Simulation summary

pristine (100) surface of TiN, reaction 2 SiC4H11O3* → SiC4H12O3* + C4H9 + SiHO3* at a full inhibitor layer of butyltrihydroxysilane (bound by Si(nBu)(OH)3 → SiC4H11O3* + ½ H2; 5.6 per nm²), 1.78 nm² cell | rev-vdW-DF2//r2SCAN+rVV10 (remark: r2SCAN+rVV10 missed its lab check on layers' densities and losses; other bonds change too) | activation barrier: 3.18 eV